Computed values

At the DFT-r2SCAN level, ScPd in Pnma shows a unscreened plasma energy of free electrons of 3.54 eV, a least unscreened plasma energy over polarisations of 2.89 eV, a lowest plasmon of 11.03 eV, a plasmonic quality −ε1/ε2 at 633 nm of 0.28, a sunlight absorbed by an opaque piece of 43 % and a daylight through a 10 nm film of 36 %.
According to DFT-r2SCAN, ζ-Ti<sub>4</sub>N<sub>3</sub> has a unscreened plasma energy of free electrons of 3.60 eV, a least unscreened plasma energy over polarisations of 3.35 eV, a lowest plasmon of 11.98 eV, a plasmonic quality −ε1/ε2 at 633 nm of 0.47, a sunlight absorbed by an opaque piece of 39 % and a daylight through a 10 nm film of 31 %.
According to DFT-r2SCAN, Mg<sub>5</sub>Au<sub>2</sub>Ge in Pbam, no. 55 has a unscreened plasma energy of free electrons of 4.98 eV, a least unscreened plasma energy over polarisations of 4.34 eV, a lowest plasmon of 11.25 eV, a plasmonic quality −ε1/ε2 at 633 nm of 0.64, a sunlight absorbed by an opaque piece of 29 % and a daylight through a 10 nm film of 21 %.
According to DFT-r2SCAN, Ba<sub>2</sub>IrCu in Amm2, no. 38 has a unscreened plasma energy of free electrons of 1.67 eV, a least unscreened plasma energy over polarisations of 1.13 eV, a lowest plasmon of 7.66 eV, a sunlight absorbed by an opaque piece of 52 %, a daylight through a 10 nm film of 32 % and a width of hyperbolic range of 0.00 eV.
At the DFT-r2SCAN level, Sc<sub>2</sub>TiRh<sub>5</sub>B<sub>2</sub> in P4/mbm, no. 127 shows a unscreened plasma energy of free electrons of 3.40 eV, a least unscreened plasma energy over polarisations of 1.29 eV, a lowest plasmon of 13.80 eV, a sunlight absorbed by an opaque piece of 47 %, a daylight through a 10 nm film of 26 % and a width of hyperbolic range of 0.00 eV.
According to DFT-r2SCAN, Ti<sub>2</sub>Ni<sub>3</sub>CuAl<sub>2</sub> in P3m1, no. 156 has a unscreened plasma energy of free electrons of 3.04 eV, a least unscreened plasma energy over polarisations of 1.80 eV, a lowest plasmon of 15.54 eV, a sunlight absorbed by an opaque piece of 47 %, a daylight through a 10 nm film of 17 % and a width of hyperbolic range of 0.00 eV.
At the r2SCAN+rVV10 level, Ca<sub>4</sub>Ag<sub>3</sub>Bi<sub>8</sub> in P-4m2, no. 115 shows a unscreened plasma energy of free electrons of 4.31 eV, a least unscreened plasma energy over polarisations of 2.73 eV, a lowest plasmon of 12.66 eV, a plasmonic quality −ε1/ε2 at 633 nm of 1.4, a sunlight absorbed by an opaque piece of 31 % and a daylight through a 10 nm film of 53 %.
According to DFT-r2SCAN, Pd<sub>3</sub>Ga<sub>7</sub> in Im-3m, no. 229 has a unscreened plasma energy of free electrons of 5.21 eV, a lowest plasmon of 14.15 eV, a plasmonic quality −ε1/ε2 at 633 nm of 0.36, a sunlight absorbed by an opaque piece of 34 %, a daylight through a 10 nm film of 16 % and a mean interband ε2 from 800 to 2500 nm of 35.
According to DFT-r2SCAN, Ni₄AuN in #15 has a unscreened plasma energy of free electrons of 2.83 eV, a least unscreened plasma energy over polarisations of 2.43 eV, a plasmonic quality −ε1/ε2 at 633 nm of 0.16, a sunlight absorbed by an opaque piece of 40 %, a daylight through a 10 nm film of 26 % and a width of hyperbolic range of 0.00 eV.
According to DFT-r2SCAN, La3Mg3Pt2In in P-62m has a unscreened plasma energy of free electrons of 3.13 eV, a least unscreened plasma energy over polarisations of 2.21 eV, a lowest plasmon of 12.08 eV, a plasmonic quality −ε1/ε2 at 633 nm of 0.46, a sunlight absorbed by an opaque piece of 39 % and a daylight through a 10 nm film of 28 %.
At the DFT-r2SCAN level, Ta<sub>3</sub>Mo<sub>2</sub>Pd in P4/mmm, no. 123 shows a unscreened plasma energy of free electrons of 4.60 eV, a least unscreened plasma energy over polarisations of 4.46 eV, a lowest plasmon of 14.83 eV, a sunlight absorbed by an opaque piece of 39 %, a daylight through a 10 nm film of 13 % and a width of hyperbolic range of 0.00 eV.
At the DFT-r2SCAN level, Pd<sub>8</sub>Sn<sub>2</sub>S in Immm, no. 71 shows a unscreened plasma energy of free electrons of 4.05 eV, a least unscreened plasma energy over polarisations of 2.28 eV, a plasmonic quality −ε1/ε2 at 633 nm of 0.21, a sunlight absorbed by an opaque piece of 41 %, a daylight through a 10 nm film of 25 % and a width of hyperbolic range of 0.00 eV.
At the DFT-r2SCAN level, Sr<sub>2</sub>PdPtN in P4/mmm, no. 123 shows a unscreened plasma energy of free electrons of 3.94 eV, a least unscreened plasma energy over polarisations of 1.62 eV, a lowest plasmon of 10.95 eV, a sunlight absorbed by an opaque piece of 48 %, a daylight through a 10 nm film of 34 % and a width of hyperbolic range of 0.55 eV.
At the DFT-r2SCAN level, Ca<sub>4</sub>AgAl<sub>3</sub> in Pmm2, no. 25 shows a unscreened plasma energy of free electrons of 3.75 eV, a least unscreened plasma energy over polarisations of 1.51 eV, a lowest plasmon of 11.32 eV, a plasmonic quality −ε1/ε2 at 633 nm of 0.72, a sunlight absorbed by an opaque piece of 34 % and a daylight through a 10 nm film of 39 %.
At the DFT-r2SCAN level, Ni<sub>2</sub>AuAl in Pmmn, no. 59 shows a unscreened plasma energy of free electrons of 4.88 eV, a least unscreened plasma energy over polarisations of 4.37 eV, a lowest plasmon of 15.21 eV, a plasmonic quality −ε1/ε2 at 633 nm of 0.22, a sunlight absorbed by an opaque piece of 39 % and a daylight through a 10 nm film of 28 %.
At the DFT-r2SCAN level, Y<sub>3</sub>Zr<sub>3</sub>Rh<sub>9</sub>Si<sub>2</sub> in P-62m, no. 189 shows a unscreened plasma energy of free electrons of 3.15 eV, a least unscreened plasma energy over polarisations of 1.72 eV, a lowest plasmon of 12.73 eV, a plasmonic quality −ε1/ε2 at 633 nm of 0.05, a sunlight absorbed by an opaque piece of 44 % and a daylight through a 10 nm film of 27 %.